[r²SCAN+rVV10] CH3NH3SnCl3 (space group Pm, no. 6): cell volume per atom = 15 Å³ per atom
[r2SCAN meta-GGA] lanthanum tin phosphide La4Sn2P (space group C2/m, no. 12): Weiss temperature θ_W = 218 K
[r²SCAN+U] PdCr2O6 (space group Pnnm): stiffness matrix element C11 = 179 GPa, stiffness matrix element C12 = 94.4 GPa, stiffness matrix element C13 = 145 GPa, stiffness matrix element C22 = 372 GPa, stiffness matrix element C23 = 117 GPa, stiffness matrix element C33 = 366 GPa
[r2SCAN meta-GGA] Y-Cu-Au-Zn compound YCuAu4Zn2 (space group R-3m, no. 166): colour parameter L* = 87, a* = 6, CIE 1976 b* coordinate = 5, C*_ab = 8
[r²SCAN+rVV10] La2AgAlSe5 (space group Cmc21): per-atom electron population of the occupied Se(4p) states = 4.7, occupied Se 4p band centre relative to the VBM = -2.44 eV
[r2SCAN meta-GGA] K2TeF6 (space group P31c): electron effective mass = 1.50 mₑ
[r2SCAN meta-GGA] Sc3PdGe3 (space group C2/m): scandium 3d density of states at the Fermi energy per eV per scandium atom = 0.62, palladium 4d density of states at the Fermi energy per eV per palladium atom = 0.17, germanium 4s density of states at the Fermi energy per eV per germanium atom = 0.007, germanium 4p density of states at the Fermi energy per eV per germanium atom = 0.21
[r2SCAN meta-GGA] Pt-Cu-Ga compound PtCuGa (space group C2/m, no. 12): stiffness matrix element C11 = 220 GPa, stiffness matrix element C12 = 134 GPa, stiffness matrix element C13 = 126 GPa, stiffness matrix element C22 = 206 GPa, stiffness matrix element C23 = 147 GPa, stiffness matrix element C33 = 230 GPa
[r2SCAN meta-GGA] sodium nickel manganese sulfide Na4NiMn3S8 (space group R-3m, no. 166): average Bader charge of Na = 0.85 e, average Bader charge of Ni = 0.89 e, average Bader charge of Mn = 1.37 e, average Bader charge of S = -1.05 e
[r2SCAN meta-GGA] TaRuIrGa (space group I-4m2): average Bader charge of Ta = 1.56 e, average Bader charge of Ru = -0.69 e, average Bader charge of Ir = -1.33 e, average Bader charge of Ga = 0.46 e
[r²SCAN+rVV10] C8H4Br2O2 (space group C2/c): density-of-states mass of conduction electrons = 5.5 mₑ, effective density of states in the conduction band at room temperature = 3.2e+20 per cm³, CB1–CB2 separation = 0.00 eV, hole effective mass = 3.8 mₑ, DOS effective mass m*_DOS (holes) = 3.7 mₑ, hole effective density of states (Nv) at room temperature = 1.8e+20 per cm³
[r2SCAN meta-GGA] calcium platinum zinc germanide CaPtZn2Ge (space group Imm2, no. 44): real part of the relative permittivity at 633 nm = -9.9, imaginary relative permittivity (2nk) at 633 nm = 12